formula & symmetry & case & functional & remark & result \\
\hline
Pd$_9$Fe$_2$Hf & P$\bar{3}$m1 & - & optPBE-vdW & not the ground state & cell volume per atom 15.4 Å³ per atom \\
ilmenite-type zinc metagermanate & R$\bar{3}$ & -1.2% isotropic strain within the (0001) plane & DFT (r2SCAN) & - & strain energy 4.279 meV/atom; mean biaxial stress (tension positive) -5.865 GPa \\
Ga$_3$AlN$_3$As & Cm & - & DFT (r2SCAN) & - & lowest Γ-point phonon frequency excluding acoustic modes (imaginary reported as negative) 86.19 cm^-1 \\
AlCd$_2$PN$_4$ & Pmn2$_1$ & - & DFT (r2SCAN) & without LO-TO splitting & highest phonon wavenumber at q = 0 (without LO–TO splitting) 961 cm^-1 \\
PbCaC$_4$N$_4$S$_4$ & C2 & - & hybrid DFT (HSE06) & - & calculated direct gap E$_g$,dir 3.918 eV \\
PdLiKF$_6$ & P312 & - & DFT (PBEsol) & - & E$_f$ -2.12 eV per atom \\
HfSeTe & P3m1 & - & DFT (LDA) & - & cell volume per atom 25.3 Å³ per atom \\
PtRh$_2$Hf & P4/mmm & keeping the HfRh$_2$Ni lattice & TASK & - & density of states within about 0.2 eV of the Fermi energy 0.550 states/eV per atom; ⟨v$_F$⟩ 5.600 10⁵ m/s \\
SnMnAg$_2$S$_4$ & I$\bar{4}$2m & - & DFT (PBEsol) & - & highest phonon frequency at q = 0 for the cell used in the calculation 359.6 cm^-1; max. atomic spin moment m$_s$ 4.031 μ_B \\
ZnCdMg$_2$O$_4$ & R$\bar{3}$m & uniaxial strain ∥ [0001]: +1% & MACE-MPA-0 (machine-learned potential) & - & strain energy 0.749 meV/atom; uniaxial stress (tension positive) 2.242 GPa \\
RhSrKH$_6$ & F$\bar{4}$3m & - & PET-OMAD-S (machine-learned potential) & - & incompressibility 34 GPa \\
N2S3O2 & C2/c & at 8 GPa & HSE06+D3(BJ) & - & lowest Γ-point phonon frequency excluding acoustic modes (imaginary reported as negative) 65.79 cm^-1 \\